DFT results

RhNiCu3Al5 in P4mm | DFT (r2SCAN) | E_f: -0.5 eV atom⁻¹
Ga₄NPAs₂ in P4̄m2 | DFT (r2SCAN) | calculated minimum direct band gap: 0.377 eV
Zr₂FeRh in Cmmm | mBEEF | DOS within ~0.2 eV of E_F: 0.564 states/eV per atom | spin polarization ratio near the Fermi energy: 27.51 % | largest on-site spin moment: 1.757 μ_B
Fe₂Pt₃Pd₇ in C2/m, +5.4% shear strain between [010] and [100] | DFT (r2SCAN) | magnetization M: 0.8 μB per atom
C8H10S4 in P21 | PBE0 | calculated minimum direct band gap: 3.906 eV
HgPb₃Se₂Te₂ in Cmmm, +2.4% biaxial strain in the (010) plane | GFN1-xTB (tight binding) | energy relative to the unstrained structure: 22.95 meV atom⁻¹ | direction-averaged in-plane stress σ_ip (positive for tension): 5.247 GPa
RhCo₆Pt in P6̄m2 | AM05 (remark: doubtful: it includes the strain energy of another functional's geometry) | E_f: 0.0 eV atom⁻¹
NiAl₂ in Fm3̄m | hybrid DFT (HSE06) | E_f: -0.5 eV atom⁻¹
Lu₂Nb₂SiO₉ in C2/m | SevenNet-0 (machine-learned potential) | cell volume per atom: 12 Å³/atom
Mg₆O₅Se in C2/m | DD-RSH-CAM | calculated band-gap energy: 5.3 eV
VAu₃ in Pm3̄m | hybrid DFT (HSE06) | compression modulus: 131 GPa
CsAsF₄ in C2 | DFT (r2SCAN) | electron effective mass m*: 1.39 m0
ordered Hf₀.₅Zr₀.₅VO₄ in P422 | DFT (r2SCAN) | largest on-site spin moment: 0.977 μ_B
C₆H₂₃N₃NiO₇S in P1̄ | rVV10+U | largest on-site spin moment: 1.753 μ_B
ZnNbVO6 in Cm | hybrid DFT (HSE06) | shortest center-to-vertex distance in the O coordination polyhedron: 1.607 angstrom | longest center-to-vertex distance in the O coordination polyhedron: 2.064 angstrom
Tl2SbBi in P-4m2 | DFT-LDA (remark: without LO-TO splitting) | top zone-centre optical mode: 143 1/cm
ordered Sr₂CaSn₀.₅Ge₀.₅Se₄ in C2/m | mBEEF (remark: doubtful: it includes the strain energy of another functional's geometry) | E_f: -1.7 eV atom⁻¹
Ga₅NPAs₃ in P1, Cm order with 37% unlike pairs | DFT (r2SCAN) | calculated band-gap energy: 0.3 eV
BaLiSeF in P4/nmm | DFT (r2SCAN) | E_f: -2.8 eV atom⁻¹
MgCuAlTe₃ in Cm | PET-OMat-S+D3(BJ) (machine-learned potential) | cell volume per atom: 29 Å³/atom
YAgCd in C2/m, on the lattice of YAgAl | DFT (r2SCAN) | DOS within ~0.2 eV of E_F: 0.735 states/eV per atom
Tl₂SCl₄Br₂ in I4/mmm, on the lattice of Tl2SeCl4Br2 | hybrid DFT (HSE06) | mean nearest-neighbour (NN) spacing: 2.632 angstrom | avg. NN distance at the S site (6 neighbors): 2.363 angstrom
Zr2PdSi2 in C2/m | SevenNet-0 (machine-learned potential) | cell volume per atom: 17 Å³/atom
Ir4Cd3Si in I4/mmm | PET-MAD-S 1.6 (machine-learned potential) | wavenumber of the lowest-lying optical phonon at the Brillouin zone centre (negative if imaginary): 41.49 1/cm
ordered Mg₀.₅Zn₀.₅Se in P3m1, +1.5% uniaxial strain along [0001] | DFT (PBEsol) | m_h* (harmonic average over directions): 0.367 m0 | energy relative to the unstrained structure: 1.274 meV atom⁻¹ | stress along the uniaxial loading direction (positive for tension): 1.171 GPa
Pb₃BeSSe₃ in Cm | hybrid DFT (HSE06) | Debye characteristic temperature from elastic data: 144.8 K
Ti8SnGeN4O2 in Imm2 | PET-MAD-S 1.6 (machine-learned potential) | cell volume per atom: 12 Å³/atom
Ag4IrCu3 in C2/m | DFT (PBEsol) | cell volume per atom: 14 Å³/atom
GeBi2S2Te2 in Imm2, at 6 GPa | vdW-DF-cx | cell volume per atom: 27 Å³/atom
W₂ReS₄Se₂ in Cm, at 2 GPa | r²SCAN+D3(BJ) | longest center-to-vertex distance in the S coordination polyhedron: 2.407 angstrom | change in cell volume: -3.908 %
Ti₂FeRuCo₂Al₂ in P4̄m2 | DFT-LDA | DOS within ~0.2 eV of E_F: 0.141 states/eV per atom
MnZnGa4O8 in F-43m, +2% biaxial strain in the (111) plane | DFT (r2SCAN) (remark: doubtful) | m_h* (harmonic average over directions): 2.028 m0